- NaSrTeF in P4/nmm, tetragonal: r2SCAN+rVV10 G-modulus 22 GPa, tensile modulus 55 GPa
- AlB2-type manganese diboride: DFT (r2SCAN) E_f -0.34 eV atom⁻¹ [measured: formation enthalpy -94.14 kJ/mol (298 K)]
- SrZrN2 in P4/nmm, tetragonal, (001) surface: DFT (r2SCAN) E_vac − E_VBM 2.67 eV
- Sr5Nb16O32 in C2, monoclinic: DFT (r2SCAN) cell volume per atom 14.4 Å^3/atom